Calculated properties

According to r2SCAN with HSE06 band edges, N on the O site (N(O)) in β-sodium gallate (Wyckoff position 4a (0.11, 0.16, 0.44)) has an emission bandwidth at 300 K for hole capture by a center of charge -1 of 0.60 eV. At the r²SCAN level, a (0 1 0)-oriented CsHg surface (#2) (terminated by Cs over Hg) shows a mean tensile surface stress (τ_11 + τ_22)/2 of 0.2 N/m.